{"compound": "Si0.5Ge0.5 (100) (2×1) dimer-reconstructed surface, one H per dimer atom, partly Cl-substituted (3.3 Cl/nm² in place of H)", "system": "recoil ejection of Cl from the surface, outermost Cl coordinated to 1 Si of the surface, one run after a 5.075 eV kick straight out along the normal, lateral cell area 1.22 nm², 0 K", "method": "r2SCAN molecular dynamics", "magnetic moment within the Cl's atomic spheres (at 10.13 fs) [μB]": 0.00, "magnetic moment within the Cl's atomic spheres (at 22.36 fs) [μB]": 0.00, "magnetic moment within the Cl's atomic spheres (at 35.56 fs) [μB]": 0.00, "magnetic moment within the Cl's atomic spheres (at 53.16 fs) [μB]": 0.00, "magnetic moment within the Cl's atomic spheres (at 77.36 fs) [μB]": 0.44}